Simulation summary

According to py-sc-fermi, on r2SCAN's energies with HSE06's band edges, CaGeO₃ (space group Cmcm, orthorhombic) (put: Y, on: Ca, density: saturated, kelvin: 300, level: hse06-edges) (remark: or more) has a depth of the electron chemical potential below the bottom of the conduction band at room temperature of 0.43 eV.